Q: What does PBE give for a neutral C vacancy (V_C) in CTaW (space group P3m1, trigonal) (27-atom cell)?
A: The average outward displacement of the defect's nearest neighbors is 0.023 angstrom and the largest displacement magnitude among host-lattice atoms is 0.044 angstrom.

Q: What does r2SCAN give for a neutral S vacancy (V_S) (site 2 of 5) in Cd6S5Se (space group P3m1, trigonal) (36-atom cell)?
A: The average outward displacement of the defect's nearest neighbors is -0.396 angstrom and the largest displacement magnitude among host-lattice atoms is 0.702 angstrom.

Task: estimate the PBE result for a neutral S vacancy in CdZnSSe (space group P3m1) (36-atom cell).
Answer: average outward displacement of the defect's nearest neighbors 0.045 angstrom and largest displacement magnitude among host-lattice atoms 0.939 angstrom

Q: What does r2SCAN give for a neutral Cu vacancy (V_Cu) in CuPSr (space group P63/mmc, hexagonal) (24-atom cell)?
A: The average outward displacement of the defect's nearest neighbors is 0.067 angstrom and the largest displacement magnitude among host-lattice atoms is 0.089 angstrom.